the gas-phase reaction ZnH(OtBu) → ZnH(OH) + Me2C=CH2 was studied in ωB97M(2)//PBE0-D3(BJ) (remark: not checked against measurements), where its activation enthalpy at 298 K (one step) equals 250.8 kJ/mol.
A substitutional Sb dopant in Si (elemental silicon) was studied in r²SCAN with HSE06 band edges + a hydrogenic model with r²SCAN's band mass (remark: this method missed its lab check), where its transition level above valence band (+1/0) equals 1.11 eV and its transition level below conduction band (+1/0) equals 0.03 eV. In experiments on Si (Fd-3m), the defect level above the valence band is 1.07 eV (for Sb, donor) and the defect level below the conduction band is 39 meV (for Sb, donor ground state).
Within ωB97M-V//PBE0-D3(BJ), the gas-phase reaction Y(OiPr)3 + NH3 → Y(NH2)(OiPr)2 + iPrOH (remark: not checked against measurements) is found to have a reaction enthalpy at 298 K of 79.6 kJ/mol, a Gibbs energy of reaction at 298 K and 1 bar of 74 kJ/mol, a Gibbs energy of reaction at 500 K and 1 bar of 67 kJ/mol and a Gibbs energy of reaction at 700 K and 1 bar of 60 kJ/mol.
Within r²SCAN, an extra Ru atom in amorphous HfAl2O5 (charge +2, mean over cells' lowest sites) (remark: a learned potential made the glass) is found to have a Bader charge of Ru of 1.06 e and a net spin moment of 0 μB.
Ir on the Ga site in GaAs (gallium monoarsenide) was studied in r²SCAN with HSE06 band edges (remark: unreliable, as a larger cell changes the relaxation energy greatly), where its mean phonon energy (electron capture at charge +1) equals 20 meV.
Within r²SCAN, wurtzite ZnO with Na on 4.17% of the cation sites and Al on 4.17% of the cation sites (stress-free, one quasi-random Zn44Na2Al2O48 cell, single domain) (remark: not checked against measurements) is found to have a piezoelectric constant e33 of 1.23 C/m², a piezoelectric constant e31 of -0.61 C/m², a piezoelectric constant e15 of -0.48 C/m² and a piezoelectric constant e31,f of a clamped film of -1.24 C/m².
C on the Ga site in CuAu-ordered Ga0.5Al0.5As (atomically ordered alloy) was studied in HSE06 (remark: this method missed its lab check on levels), where its emission width at 300 K (hole capture at charge 0) equals 0.24 eV.
Within r²SCAN, BAs (boron monoarsenide) in F-43m, no. 216 (tensile loading in the [100] direction, uniaxial stress state) is found to have a transverse strain (along [010], at 1% tensile strain) of -0.2 %, a transverse strain (along [010], at 2.5% tensile strain) of -0.4 %, a transverse strain (along [010], at 5% tensile strain) of -0.8 %, a transverse strain (along [010], at 7.5% tensile strain) of -1.0 %, a transverse strain (along [010], at 10% tensile strain) of -1.2 % and a transverse strain (along [010], at 12.5% tensile strain) of -1.3 %.
Ta on the Hf site in o-hafnium(IV) oxide in Pca21, no. 29 (net magnetization 0 μB (q = +1), 1 μB (q = 0)) was studied in HSE06 (remark: such values missed their lab check), where its relaxation energy (charge +1, from the geometry of charge 0) equals 0.93 eV, its Huang Rhys factor (charge +1, from the geometry of charge 0) equals 17, its effective phonon energy (charge +1, along the +1/0 configuration coordinate) equals 48 meV, its relaxation energy (charge 0, from the geometry of charge +1) equals 0.89 eV, its Huang Rhys factor (charge 0, from the geometry of charge +1) equals 17 and its effective phonon energy (charge 0, along the +1/0 configuration coordinate) equals 45 meV.
Within r²SCAN, an O atom (bonded to 1 In, 1 Ga and 1 Zn; to 1 In, 1 Ga and 2 Zn without the defect; 2.72 Å from the defect) at an O vacancy (charge 0; the missing O was bonded to 1 In, 1 Ga and 1 Zn; nearest metals In at 1.4 Å, Ga at 1.6 Å, Zn at 2.3 Å, Zn at 2.8 Å and Zn at 3.0 Å) in amorphous InGaZnO4 (remark: such values missed their lab check; a learned potential made the glass) is found to have a quadrupole coupling C_Q of ¹⁷O of 1.97 MHz and a field-gradient asymmetry η of 0.18.
the gas-phase dissociation YH(NHMe)2 → Y(NHMe)2 + H was studied in PBE0-D3(BJ)//ωB97X-D3(BJ) (remark: not checked against measurements), where its bond dissociation energy at 0 K equals 2.89 eV.
the TiSi(210) surface step from TiI4* + H* to TiI3* + HI* (reaction on the Si-terminated slab, bulk cell b < c < a) was studied in RPBE//rev-vdW-DF2 (remark: this method puts whole depositions too far uphill), where its reaction energy (each species adsorbed separately) equals 0.60 eV.
Within r²SCAN+rVV10//rev-vdW-DF2, the reaction SiH3N(CH3)2* → SiH2N(CH3)2* + H* on Ni-terminated δ-Ni2Si(100) (axes b < a < c) precovered with 1.3 iPr-amd per nm² (1.57 nm² cell, iPr-amd: N,N'-diisopropylacetamidinate) (remark: the same calculation in rev-vdW-DF2 missed its lab check on clean surfaces' barriers; the layer rearranges into a higher form than its reference, and a lower one may exist) is found to have an energy of the transition state relative to the gas-phase reactant of -1.82 eV.
Within r²SCAN+rVV10, Ba-doped m-HfO2 (P21/c), 3.12 cat% Ba, with 1.56% compensating O vacancies (in-plane lattice fixed to the polar phase's (001) plane at 0% biaxial strain, most stable orientation of this phase, one Hf31BaO63 special quasirandom structure) is found to have a mean Bader charge of Ba of 1.53 e, a mean Bader charge of Hf of 2.72 e and a mean Bader charge of O of -1.36 e.
The reaction Ti(NMe2)4 → Ti(NMe2)3* + NMe2* (Ti(NMe2)4 = tetrakis(dimethylamido)titanium) on bare (0001) face of ruthenium (surface cell area 1.01 nm²) was studied in optB88-vdW//r²SCAN+rVV10 (remark: r2SCAN+rVV10 missed its lab check on barriers; crowded by its periodic images), where its activation barrier (from the adsorbed state) equals 0.70 eV.
Within RPBE on r²SCAN geometries, interstitially incorporated Pd in amorphous Ru50Ta50 (starting positions at the largest voids, after relaxation, mean over sites) (remark: not checked against measurements; a learned potential made the glass) is found to have a solution energy (against bulk Pd) of 0.16 eV.
An O atom (neighbours Ga at 1.93 Å (which has 6 O), Ga at 1.97 Å (5 O), Ga at 2.20 Å (4 O), In at 2.21 Å (6 O); 3.07 Å from the defect) at an O vacancy holding one H (charge 0; as H on metal; the missing O was bonded to 2 In and 1 Ga; nearest metals In at 1.8 Å, Ga at 1.9 Å, In at 2.4 Å, Ga at 3.2 Å and Ga at 3.3 Å) in amorphous ternary oxide containing indium and gallium in a mole ratio of 1 to 2 was studied in HSE06 on r²SCAN geometries (remark: not checked against measurements; a learned potential made the glass; it may ionize in a larger cell; this form is never the stable one in HSE06), where its isotropic ¹⁷O hyperfine coupling equals -45.3 MHz, its principal ¹⁷O hyperfine value (smallest in size) equals -36.4 MHz, its principal ¹⁷O hyperfine value (middle in size) equals -36.5 MHz and its principal ¹⁷O hyperfine value (largest in size) equals -63.0 MHz.
Within rev-vdW-DF2, CH3CC/CoAl(110) with mixed Al/Co termination is found to have a shortest bond from adsorbate C to surface Co of 1.81 Å, a shortest bond from adsorbate C to surface Al of 2.19 Å, a longest C-C bond length within the adsorbate of 1.48 Å and a C-H bond length within the adsorbate of 1.10 Å.
Within harmonic transition-state theory on RPBE//rev-vdW-DF2, Co(CH2CHCH2)(CO)3* + O* → Co(CH2CHCH)(CO)3* + OH* on Co(0001) is found to have a log10 of the forward rate constant in s⁻¹ (200 °C, per site at unit coverages) of 2.5, a log10 of the forward rate constant in s⁻¹ (300 °C, per site at unit coverages) of 4.4, a log10 of the forward rate constant in s⁻¹ (400 °C, per site at unit coverages) of 5.7 and a log10 of the backward rate constant in s⁻¹ (300 °C, per site at unit coverages) of 3.9.
A Ga atom (neighbours O at 1.87, 1.90, 1.92, 2.01 and 2.02 Å; nearest metal Ga at 2.88 Å; 5.08 Å from the defect) at an O vacancy (charge +1; the missing O was bonded to 1 In, 2 Ga and 1 Zn; nearest metals Ga at 1.8 Å, In at 2.4 Å, Ga at 2.4 Å, Zn at 2.4 Å and Ga at 3.5 Å) in amorphous multicomponent oxide with In, Ga and Zn cations in a mole ratio of 1:2:1 was studied in HSE06 on r²SCAN geometries (remark: not checked against measurements; a learned potential made the glass; this method's Ga and In couplings were 30 to 70% too small in two measured radicals; the isotropic part lacks core polarization; this form is never the stable one in HSE06), where its isotropic ⁶⁹Ga hyperfine coupling equals 44.6 MHz, its principal ⁶⁹Ga hyperfine value (smallest in size) equals 42.8 MHz, its principal ⁶⁹Ga hyperfine value (middle in size) equals 43.0 MHz and its principal ⁶⁹Ga hyperfine value (largest in size) equals 47.9 MHz.
the intermediate minimum on the reaction profile for Si–O scission by HF2⁻ in the water-solvated SiO2 model cluster Si(OH)3-OSi(OH)3 (no further explicit waters, etchant at 1 mol/L, associative path; at this point: adduct) was studied in ωB97M-V/SMD//B3LYP-D4, where its Si-O Wiberg bond order (bond to the leaving group) equals 0.56, its intrinsic atomic orbital charge on the central Si equals 1.93 e, its intrinsic atomic orbital charge on the leaving O equals -1.05 e and its Si-F Wiberg bond order (new bond) equals 0.48.
the Si(OH)3–CH2NH2 molecule in water (prior to attack on the bond marked by the dash) was studied in B3LYP-D4/C-PCM, where its Si-C distance (bond to the leaving group) equals 1.859 Å.
Within LAK on r²SCAN geometries, an In atom (bonded to 7 O at 2.05 to 2.42 Å) in amorphous ternary oxide containing indium and gallium in a mole ratio of 1 to 1 (undefected host, quenched structure no. 1) (remark: such values missed their lab check, which had only other elements; a learned potential made the glass) is found to have a quadrupole coupling C_Q of ¹¹⁵In of -315 MHz.
the gas-phase dissociative ionization e⁻ + Mo(CO)3(PMe3) → Mo(CO)2(PMe3)⁺ + CO + 2 e⁻ was studied in B2GP-PLYP-D3(BJ)//ωB97X-D3(BJ) (remark: not checked against measurements), where its thermochemical threshold energy at 0 K equals 8.73 eV.
Within r²SCAN+rVV10 on rescaled rev-vdW-DF2 geometries, substitutional Ag at the Co site 0.1 Å below the Co/Si-terminated CoSi(100) surface (remark: the same calculation in rev-vdW-DF2 missed its lab check on pure metals; the slab may have a lower magnetic state) is found to have a segregation energy (from the like site 4.3 Å deep, negative if this site is favored) of -2.40 eV.
a freestanding anatase (I41/amd) TiO2 (112) slab with 6 cation layers (biaxial strain ε = -2%, bare surfaces) was studied in r²SCAN+rVV10 (remark: not checked against measurements), where its spacing between cation layers 1 and 2 (counted from the surface, mean of both faces) equals 2.336 Å, its spacing between cation layers 2 and 3 (counted from the surface, mean of both faces) equals 2.373 Å and its spacing between cation layers 3 and 4 (counted from the surface, mean of both faces) equals 2.369 Å.
Al on Os's site in Os in P63/mmc was studied in r²SCAN, where its Bader charge of Al equals 2.25 e, its magnetic moment of Al equals 0.0 μB, its relaxation volume equals 0.2 Å³ and its shortest Al-Os distance equals 2.70 Å.
Within RPBE//r²SCAN+rVV10, initially clean Al(111) after adsorption of 3.6 I atoms per nm² (0.83 nm² supercell) (remark: r2SCAN+rVV10 missed its lab check on level shifts) is found to have a work function of 4.49 eV and a change in work function from the unmodified surface of 0.47 eV.
Within LAK, LiIrGa2 in Fm-3m (r2SCAN structure) is found to have a mean Fermi velocity of 9.81 ×10⁵ m/s.
An unsupported 0.78-nm-thick nanosheet with (001) faces, made of MoSi2 (moly disilicide) in I4/mmm, no. 139 (6 atomic layers thick, terminated on each side by Si 1.29 Å above the next Mo plane before relaxation, ordered top-side Cl adsorption at 9.7×10¹⁴ atoms/cm²) was studied in PBEsol on rescaled r²SCAN geometries (remark: this method missed its lab check on elements' work functions), where its work function (mean of the top and bottom faces) equals 4.80 eV.
Within harmonic transition-state theory on rev-vdW-DF2, F atom transfer from adsorbed SiH2F2 to the Si-terminated NiSi2(111) surface, leaving SiH2F* (remark: this method missed its lab check on barriers) is found to have a log10 of the forward rate constant in s⁻¹ (200 °C) of 2.0, a log10 of the forward rate constant in s⁻¹ (300 °C) of 3.7, a log10 of the forward rate constant in s⁻¹ (400 °C) of 4.8, a log10 of the backward rate constant in s⁻¹ (300 °C, per site at unit coverages) of -0.7 and a log10 of the reaction probability per collision from the gas (300 °C) of -9.8.
An O atom (bonded to 4 Zn; 2.84 Å from the defect) at an O vacancy holding one H (charge +1; as H on metal; the missing O was bonded to 1 In and 3 Zn; nearest metals Zn at 1.9 Å, Zn at 2.0 Å, Zn at 2.1 Å, Zn at 2.7 Å and In at 3.0 Å) in amorphous In-Zn oxide (In:Zn = 1:1) was studied in r²SCAN (remark: not checked against measurements; a learned potential made the glass; includes a lasting rearrangement of the glass; without the cell's charged background, about 0.2 eV higher per unit of positive charge; with the core hole its sign may differ), where its initial-state O 1s binding-energy shift (relative to its element's mean in the defect-free film) equals 0.14 eV and its initial-state O 1s binding-energy shift (relative to the same atom without the defect) equals 0.13 eV.